| formula | space group | system | theory | result |
|---|---|---|---|---|
| CdCl6CsGa | P312, no. 149 | lattice fixed to that of CsPbGaCl6 | r²SCAN | average nearest-neighbor distance 2.588 Å; mean Cd-site bond distance (CN = 6) 2.730 Å |
| ordered YOCl0.5I0.5 | P4mm, no. 99 | lattice fixed to that of La2O2ClI | r²SCAN | average nearest-neighbor distance 2.631 Å; mean Y-site bond distance (CN = 4) 2.288 Å |
| BiCoSe | Pmn2_1, no. 31 | lattice fixed to that of CoBiTe | r²SCAN | average nearest-neighbor distance 2.558 Å; mean Se-site bond distance (CN = 3) 2.541 Å |
| ordered Mg0.8Zn0.2S | R3m, no. 160 | lattice fixed to that of Mg4ZnSe5 | r²SCAN | average nearest-neighbor distance 2.528 Å; mean S-site bond distance (CN = 4) 2.551 Å |
| InGa4P4Sb | R3m | on the lattice of InGa4As4Sb | r²SCAN | average nearest-neighbor distance 2.489 Å; mean P-site bond distance (CN = 4) 2.492 Å |
| MoSe4Zr | Pmmn, no. 59 | lattice fixed to that of ZrMoS4 | r²SCAN+rVV10 | average nearest-neighbor distance 2.540 Å; mean Se-site bond distance (CN = 3) 2.578 Å |
| Al5Bi3InP3 | P3m1, no. 156 | lattice fixed to that of InAl5P3Sb3 | r²SCAN | average nearest-neighbor distance 2.477 Å; mean Bi-site bond distance (CN = 4) 2.673 Å |
| ordered Cd0.4Zn0.6O | R3m, no. 160 | lattice fixed to that of Mg2Zn3O5 | HSE06 | average nearest-neighbor distance 1.928 Å; mean Cd-site bond distance (CN = 4) 2.077 Å |